DFT results

MgO2 [Pnnm] (temperature: 600, doping: 21) was studied in scattering in proportion to the density of states in r2SCAN with spin-orbit coupling, where its thermoelectric power for 10²¹ electrons/cm³ at 600 K assuming a relaxation time inversely proportional to the density of states equals -58 μV K⁻¹ and its Seebeck coefficient at 600 K and a hole concentration of 10²¹ cm⁻³ with a scattering rate proportional to the density of states equals 222 μV K⁻¹.
Tl2TiCl6 [Fm-3m] (temperature: 600, doping: 21) was studied in scattering in proportion to the density of states in r2SCAN, where its thermoelectric power for 10²¹ electrons/cm³ at 600 K assuming a relaxation time inversely proportional to the density of states equals -131 μV K⁻¹ and its Seebeck coefficient at 600 K and a hole concentration of 10²¹ cm⁻³ with a scattering rate proportional to the density of states equals 66 μV K⁻¹.